Simulation summary

With r2SCAN, we obtain for an In atom (bonded to 5 O; 2.99 Å from the defect) at an O vacancy (charge +2; the missing O was bonded to 1 In, 1 Ga and 2 Zn; nearest metals Zn at 1.9 Å, Ga at 2.1 Å, Zn at 2.5 Å, In at 3.0 Å and Ga at 3.1 Å) in amorphous InGaZnO4 (a-InGaZnO4) (remark: not checked against measurements; a learned potential made the glass; without the cell's charged background, about 0.2 eV higher per unit of positive charge; with the core hole its sign may differ) an initial-state In 1s core-level binding energy shift relative to the In average in the defect-free film of 0.10 eV and a defect-induced initial-state shift in the In 1s binding energy of the same atom of 0.43 eV.

Calculations on an In atom (with a share of the trapped electrons; neighbours O at 2.08, 2.13, 2.20 and 2.24 Å; nearest metal Zn at 2.85 Å; 2.09 Å from the defect) at an O vacancy (charge 0; the missing O was bonded to 3 In; nearest metals In at 2.0 Å, In at 2.1 Å, In at 2.3 Å, In at 2.9 Å and Zn at 3.2 Å) in a-InGaZnO (In:Ga:Zn = 10:1:1) with r2SCAN (remark: not checked against measurements; a learned potential made the glass; it may ionize in a larger cell; with the core hole its sign may differ) yield an initial-state In 1s core-level binding energy shift relative to the In average in the defect-free film of 0.47 eV and a defect-induced initial-state shift in the In 1s binding energy of the same atom of 0.33 eV.

Calculations on an In atom (bonded to 5 O and 1 H; to 5 O without the defect; 2.03 Å from the defect) at interstitial H (charge -1; as H on metal; nearest metals Ga at 1.8 Å, In at 2.0 Å, Zn at 2.5 Å, In at 3.1 Å and Ga at 3.2 Å) in amorphous In-Ga-Zn oxide (In:Ga:Zn = 2:1:1) with r2SCAN (remark: not checked against measurements; a learned potential made the glass; usually not the lowest form at this charge; without the cell's charged background, about 0.2 eV higher per unit of positive charge; with the core hole its sign may differ) yield an initial-state In 1s core-level binding energy shift relative to the In average in the defect-free film of 0.28 eV and a defect-induced initial-state shift in the In 1s binding energy of the same atom of 0.14 eV.